Task: estimate the LDA result for Cu<sub>5</sub>ZnPt<sub>2</sub> [I4/mmm].
Answer: density of states within about 0.2 eV of the Fermi level 0.233 states/eV per atom

Task: estimate the HSE06 result for AlNb<sub>2</sub>N [P6<sub>3</sub>/mmc].
Answer: density of states within about 0.2 eV of the Fermi level 0.215 states/eV per atom

Task: estimate the OFR2 result for ZnCuPt<sub>2</sub> [I4/mmm].
Answer: density of states within about 0.2 eV of the Fermi level 0.361 states/eV per atom and mean Fermi velocity 7.802 10⁵ m/s

Task: estimate the WC result for AlNiCo<sub>2</sub> [P4/mmm] (at 6 GPa).
Answer: density of states within about 0.2 eV of the Fermi level 1.173 states/eV per atom, mean Fermi velocity 1.927 10⁵ m/s, spin polarisation near the Fermi level -70.89 % and largest spin moment on one atom 1.333 μB